Calculated properties

orthorhombic In2AlBSb4 in Pmm2, Zn incorporated on the In sublattice, 1 in 8 / DFT (r2SCAN) / cell parameter a 4.254 Å / b-axis length 8.585 Å / lattice constant c 6.232 Å / average distance from the dopant site to its 4 nearest neighbors 2.621 Å / volumetric strain based on volume per atom -1.802 %